Calculated properties

We ran LAK on r2SCAN geometries on the metal atom (of those within 4 Å) whose 1s level changes most at interstitial H (charge +1) in amorphous In-Ga-Zn oxide (In:Ga:Zn = 1:3:2) (remark: such values missed their lab check; a learned potential made the glass; some sites include a lasting rearrangement of the glass) and found that its largest magnitude of the ⁷¹Ga quadrupole coupling constant C_Q over 15 sites where the metal is Ga is 35.7 MHz and its 1σ width of the distribution of ⁷¹Ga quadrupolar coupling magnitudes C_Q over 15 sites where that atom is gallium is 7.9 MHz.